First-principles data

## beta-Si3N4 (P63/m), Mg on Si's site, charge 0, spin 1, about Cs symmetry
r2SCAN on HSE06 geometries results
spin population summed over all Mg atoms: 0.00 electrons
spin population summed over all N atoms: 2.03 electrons
spin population summed over all Si atoms: -0.02 electrons